Q: What does r2SCAN+rVV10 give for H-terminated diamond(100)-(2×1), one H per dimer atom, after adsorption of 4.0 HF per nm² (in-plane supercell area: 1.01 nm2) (remark: a rebuilt layer, which a real surface needn't reach; from a provisional projection)?
A: The H-C ICOHP (avg.), added H attached to 1 C is -9.28 eV and the average H–C ICOBI of added H atoms coordinated to 1 C is 0.90.